Task: estimate the HSEsol result for the V_Pb^0 defect (site 6 of 6) in Pb6S2Se3Te (space group P3m1) (supercell size: 36 atoms).
Answer: calculated widest band gap in the vicinity of the Fermi level 0.934 eV

Task: estimate the HSE06 hybrid DFT result for the ZnAlAsSe(11-20) surface (space group R3m) (film 4.0 angstroms in thickness).
Answer: surface energy per unit area 0.47 J m-2

Q: What does SCAN give for the As_N defect (site 1 of 3) in Mg2TiSiN4 (space group Pmn2_1) (sublattice concentration 1/16) (remark: doubtful: it includes the strain energy of another functional's geometry)?
A: The substitution energy E_sub is 4.40 eV.

Task: estimate the DFT-LDA result for the Hg_In defect (6-fold site) in hexagonal ZnIn2S4 (space group P-3m1) (sublattice concentration 1/12) (remark: doubtful: the moment doesn't fit the electron count, so bands are partly filled on this k-mesh).
Answer: M_tot per cell 0.674 μ_B and largest single-site spin moment (m_max) 0.133 μ_B

Task: estimate the r2SCAN meta-GGA result for As substituting for Ge (site 1 of 5) in Sn3Si3CGe5 (space group Cm) (1 in 15).
Answer: density of states within about 0.4 eV of the Fermi energy 0.140 states/eV per atom

Q: What does HSEsol give for the Mg2CdHgSe4(11-20) surface (space group P3m1) (film 10.7 angstroms in thickness)?
A: The ionisation energy is 6.23 eV.

Task: estimate the DFT-LDA result for the (110) surface of Pb2CdSeTe2 (space group C2/m) (4.2 Å film).
Answer: ionisation energy 5.08 eV

Q: What does DFT (PBEsol) give for the stannite CuZn2InS4(100) surface (film 5.4 angstroms in thickness)?
A: The E_vac − E_F is 5.62 eV.

Q: What does PET-OMat-S (machine-learned potential) give for the Mn_Al^0 defect in MnGaAl (space group P4_2/mmc) (24-atom host supercell, chemical potentials taken from the elemental phases)?
A: The formation energy E_f is 1.28 eV.

Task: estimate the PET-OMAD-S (machine-learned potential) result for the Cu2HfP2(11-20) surface (space group P-3m1) (film 9.4 angstroms in thickness).
Answer: surface energy per unit area 1.28 J m-2

Q: What does HSE06+D3(BJ) give for a two-dimensional (2D) nanosheet of RaGa2Br6 (space group R3) (4 monolayers)?
A: The CBM effective mass is 0.90 m₀.

Task: estimate the SOGGA result for the Na2CN2(100) surface (space group C2/m) (film 11.8 angstroms in thickness).
Answer: ionisation energy 3.98 eV

Task: estimate the DFT (PBEsol) result for Cs2LiIrBr6 (space group P-3m1).
Answer: static dielectric constant ε_0 7.6

Task: estimate the DFT (PBEsol) result for the BiIn2GaS6(010) surface (space group P2_1/m) (film 7.6 angstroms in thickness).
Answer: ionisation energy 6.30 eV

Task: estimate the HSE06 hybrid DFT result for the MgSc2N(11-20) surface (space group P6_3/mmc) (film 6.4 angstroms in thickness).
Answer: calculated electronic band gap 0.00 eV

Q: What does HSE06 hybrid DFT give for a neutral Ca vacancy (next to 5 Al and 2 Si) in Ca4Al3Si (space group Pmm2) (32-atom cell)?
A: The density of states within about 0.4 eV of the Fermi energy is 0.461 states/eV per atom.